Computed values

Calculations on RhCu4 in R-3m with r2SCAN (remark: the magnetic order is undecided) yield a net spin moment of 0.05 μ_B/atom. Calculations on CaZrNi2As2 in P-3m1 with r2SCAN+rVV10 yield an average volume per atom of 17.3 Å3/atom. With the study of a defect (r2SCAN, against HSE06's band edges), we obtain for a Cr substitutional on Si in Be<sub>2</sub>SnSiAs<sub>4</sub> in I-4 a ΔE<sub>f</sub> of the defect at midgap under optimal growth conditions for its formation of 1.12 eV and a ΔH<sub>f</sub> of the defect at E<sub>F</sub> = E<sub>VBM</sub> + E<sub>g</sub>/2 on its energetically preferred site, in its most favorable growth limit of 1.12 eV. Calculations on a neutral In monovacancy in dysprosium indium telluride (Dy<sub>2</sub>InTe) in Cmcm (In-rich) with r2SCAN yield an E<sub>f</sub> of 2.63 eV.